Formula, Symmetry, System, Functional, Remark, Result, experiment
Cd3In, Cmcm, -, G₀W₀@r2SCAN, -, G0W0 quasiparticle lifetime of electrons 2 eV above the Fermi level 12.0 fs; inelastic mean free path (IMFP) of 2 eV electrons from G₀W₀ 17.2 nm; inelastic mean free path (IMFP) of 5 eV electrons from G₀W₀ 4.2 nm; hot-hole lifetime at 2 eV (G0W0) 12.6 fs; hot-hole inelastic mean free path λ_h at 2 eV from one-shot GW 14.5 nm, -
Cu3AsS3, R3c, -, HSE, -, calculated E_g^dir 2.49 eV, Cu3AsS3 (I-43m): band gap = 1.0 eV (approximate)
HgZnTe2, I-42d, "temperature: 300, mass of: Hg, mass: 65.4", "Boltzmann equation in r2SCAN+rVV10, with Hg's mass set to 65.4", -, "off-diagonal share of the phonon thermal conductivity at 300 K from r2SCAN Boltzmann transport with one atomic species assigned a different mass 6.09 %; four-phonon contribution to the total scattering rate of heat-carrying phonons at 300 K with one element's mass modified (BTE, r2SCAN) 34.6 %; κ-weighted median phonon MFP at 300 K with mass substitution on one element (Boltzmann transport, r2SCAN meta-GGA) 37.6 nm; κ_ph,a (300 K, r2SCAN BTE, modified mass for one atomic species) 2.17 W/m-K; κ_l,b (300 K, BTE, r2SCAN, mass substitution on one element) 2.17 W/m-K; κ_ph ∥ c (300 K, phonon BTE, DFT-r2SCAN, modified mass for one element) 1.99 W/m-K", -
CdAl2GeN4, Pmn21, temperature: 300, r2SCAN+rVV10, -, κ_L along c at 300 K (r2SCAN-BTE) 57.85 W/m-K, -
B3O2F5(061) surface, Cc, -, r²SCAN, -, γ_surf 0.10 J m⁻², -
HfTi2TaN4, P-3m1, -, r²SCAN, -, bulk modulus B 302 GPa, -
Sc2TeSe2, Immm, -, r2SCAN+rVV10, -, D_calc 4.70 g cm⁻³; energy relative to the most stable decomposition products 33 meV per atom; cohesive energy 5.03 eV/atom, -
TaVRe2(110) surface, Fm-3m, -, r²SCAN, -, γ_surf 3.39 J m⁻², -
Cu3SeS2, P-3m1, -, r²SCAN, -, "rms group velocity of electrons at the Fermi energy 4.96 10⁵ m/s; ω_p (E ∥ a) 3.91 eV; Drude plasma frequency for E ∥ b 3.91 eV; ω_p,c 1.23 eV", -
zinc-blende mercuric oxide, -, -, r2SCAN+rVV10, -, net magnetic moment μ 0.00 Bohr magnetons per atom, -
CuAuInSb, P3m1, -, r²SCAN, -, calculated VBM–CBM gap 0.00 eV, -
SrSn2As2, R-3m, -, r²SCAN, -, net magnetic moment μ 0.00 Bohr magnetons per atom, -
o-lutetium manganite, -, -, "r2SCAN+U with independent particles and r2SCAN+U's gap, where absorption reaches 1 per μm", 0.79 eV above the gap, optical absorption edge taken at α = 1 μm⁻¹ 1.33 eV, -
Sn3SbTe2, Immm, -, r2SCAN+rVV10, -, "ω_p (E ∥ a) 4.44 eV; Drude plasma frequency for E ∥ b 6.10 eV; ω_p,c 4.41 eV; largest plasma energy ħω_p along any direction 6.10 eV", -
KAl3SnP4, P3m1, -, r2SCAN+rVV10, -, E_form -0.60 eV/atom, -
Hf2ZrO6, I41/amd, -, r2SCAN0, -, net magnetic moment μ 0.00 Bohr magnetons per atom, -
Ga2Sn2O7(100) surface, I4/m, -, r²SCAN, -, γ_surf 1.23 J m⁻², -
ordered Sn0.5Ge0.5Se0.5S0.5, Pmn21, -, HSE, -, calculated VBM–CBM gap 1.25 eV, -
ordered Bi2Se2.5S0.5, C2/m, -, r2SCAN+rVV10, -, net magnetic moment μ 0.00 Bohr magnetons per atom, -
Ba2LaAu2Zn, P4/mmm, -, r²SCAN, -, D_calc 7.91 g cm⁻³; energy relative to the most stable decomposition products 76 meV per atom; cohesive energy 3.30 eV/atom; DOS at E_F 0.84 per eV per atom, -
LiTb2Ir2, Immm, -, r2SCAN+rVV10, -, "largest plasma energy ħω_p along any direction 4.62 eV; plasma frequency anisotropy (ω_p,max − ω_p,min) 0.98 eV", -
LiCu2Si, Fm-3m, -, "r2SCAN, from the optical spectrum", -, plasma frequency ω_p of the free electrons 7.76 eV, -
NaTa3Ir3CuSnGeSb2, R3m, -, r²SCAN, -, E_form -0.52 eV/atom, -
Mg2Mo3O8, R3m, -, HSE, -, calculated VBM–CBM gap 2.53 eV, -
Cu2PtSc3O6, P-3m1, -, "r2SCAN, for the best-conducting or the mean polarisation", above a zero of ε1 at 1.05 eV that is too damped to count, E_pl of the lowest plasmon mode (best-conducting or average polarization) 12.19 eV, -
V2BN(010) surface, Cmcm, -, r²SCAN, -, γ_surf 1.52 J m⁻², -
ErNi2P2, I4/mmm, -, r²SCAN, -, D_calc 8.44 g cm⁻³; energy relative to the most stable decomposition products -6 meV per atom; DOS at E_F 0.28 per eV per atom, -
ordered Ga0.5Al0.5GeSi2Te, R3m, -, "HSE06 with spin-orbit coupling where it matters, over all directions", -, m_e* 0.43 mₑ, -
Tl2CuCdInTe4, Cm, no spin, r²SCAN, -, average volume per atom 30.8 Å³/atom, -
Cs4Mg3Br4Cl6, Cmce, -, PBE0, -, E_form -2.01 eV/atom, -
LuIrGe, Pnma, -, r²SCAN, -, modulus of rigidity 77 GPa; Young modulus 198 GPa, -
Cu2AuNbTe4, P-42m, carriers: holes, "PBEsol, with HSE06's band energies", -, percentage of hole resistivity due to acoustic phonon scattering (rounded to the nearest 5%) 15 %; hole density-of-states effective mass (HSE06 bands) 0.36 mₑ, -